Calculated properties

r2SCAN+rVV10 run on In2AsBi, sheet finished: density of electronic states g(E) within roughly 0.4 eV on either side of the Fermi level = 0.242 states/eV per atom